First-principles data

formula, symmetry, method, result
CaCu2Sn2, C2/m, MACE-MPA-0 (machine-learned potential), modulus of rigidity (Hill average) 23.39 GPa; VRH-averaged elastic modulus E 61.88 GPa; isotropic Poisson ratio (VRH) 0.323; longitudinal wave speed cL in a polycrystal 3.809 km/s; aggregate shear-wave velocity VS 1.948 km/s; elastic Debye temperature θD 232.6 K
Sn2GePb5, P3m1, HSE, modulus of rigidity (Hill average) 15.75 GPa; VRH-averaged elastic modulus E 41.06 GPa; stiffness matrix element C11 56.30 GPa; stiffness matrix element C12 25.11 GPa; stiffness matrix element C13 22.26 GPa; stiffness matrix element C33 61.71 GPa
TiTaAl, P6_3/mmc, PET-MAD-S 1.6 (machine-learned potential), modulus of rigidity (Hill average) 88.76 GPa; VRH-averaged elastic modulus E 219.4 GPa; stiffness matrix element C11 268.5 GPa; stiffness matrix element C12 98.29 GPa; stiffness matrix element C13 44.46 GPa; stiffness matrix element C33 335.3 GPa
Ba2TaNO3, Cmcm, SevenNet-0 (machine-learned potential), modulus of rigidity (Hill average) 48.58 GPa; VRH-averaged elastic modulus E 123.1 GPa; isotropic Poisson ratio (VRH) 0.267; longitudinal wave speed cL in a polycrystal 4.567 km/s; aggregate shear-wave velocity VS 2.575 km/s; elastic Debye temperature θD 333.3 K